We ran PBEsol ΔSCF on HSE06 geometries on an O atom (bonded to 2 Ga at 1.86 to 1.93 Å and 1 Hf at 2.09 Å; 2.9 Å from the defect's centre; 0.7 Å into the amorphous InGa3Zn2O8 from the interface) at a Ga vacancy with added 2 H (charge -1; 2.9 Å into the amorphous InGa3Zn2O8 from the interface) in a stack of amorphous HfO2/amorphous InGa3Zn2O8 heterostructure (remark: atoms' shifts narrowly missed their lab check; one small model of the interface; includes a wider rearrangement of the stack) and found that its O 1s BE shift vs. the same atom without the defect is 0.65 eV, its O 1s binding-energy shift excluding final-state screening, vs. the same atom with no defect is 0.45 eV and its contribution of final-state screening to the oxygen 1s XPS shift compared with the same atom without the defect is 0.20 eV.

When Ga on Hf's site near the interface of amorphous HfO2 on amorphous In3GaZn2O8 (1.9 Å into the amorphous HfO2 from interface 1, at a site bonded to 8 O) is calculated with TASK (remark: one site in one model; a metastable level in HSE06; includes a wider rearrangement of the stack; involves a charge at which the stack's own anions bond to each other; not converged with the cell's size; the same calculation in HSE06 missed its lab check), the Fermi level above the amorphous In3GaZn2O8 VBM at which charge states +1 and 0 have equal formation energy is 0.50 eV.

When the reaction Al(CH3CH(CH2)CH3)(CH2CHCH2)* → Al(CH2CHCH2)* + CH3CH(CH2)CH3* on Al-terminated NiAl(100) is calculated with harmonic transition-state theory on rev-vdW-DF2 (remark: this method missed its lab check on barriers), the log10 k_fwd (s⁻¹) at 200 °C is 2.1, the log10 k_fwd (s⁻¹) at 300 °C is 3.9, the log10 k_fwd (s⁻¹) at 400 °C is 5.1 and the log₁₀(k_−1/s⁻¹), reverse step, per site with θ = 1 for each reacting adsorbate, T = 300 °C is 1.7.

We ran r²SCAN ΔSCF on r²SCAN+rVV10 geometries on a surface Zn atom (bonded to O and 2 F, and to 2 F of the adsorbate; 2.6 Å below the adsorbate-free surface's top heavy atom) beside intact adsorbed MoF6 on ZnO(10-10) (wurtzite), fluorinated, 11.9 F per square nanometre (areal coverage of 0.75 per square nanometer) (remark: its lab check passed, but had no case like this; the surface is metastable, as it has a lower form; partly dissociated, with a bond stretched by over 18%; its calibration, in a metal, may not carry over; at best metastable, as a reacted form is lower; a bond of the surface opens) and found that its binding energy E_b of the zinc 2p3/2 level with respect to the vacuum level of the surface without adsorbates (calibrated to one measured line) is 1029.11 eV.